Calculated properties

Formula; Space group; Case; Functional; Result
Sn3S3Se2Te; P1; Sb substituting for Te, 1 in 4; HSE06+D3(BJ); substitution energy 1.21 eV
Hf2PdSi2; #12; -; HSE06 hybrid DFT; calculated band gap 0.00 eV